Crystal & Symmetry & Theory & Result \\
\hline
Pb$_3$GeSe$_4$ & R$\bar{3}$m, No. 166 & DFT-PBEsol & E$_f$ -0.45 eV/atom \\
AlGeS2 & R-3m & DFT-PBEsol & average volume per atom 19.4 A^3/atom \\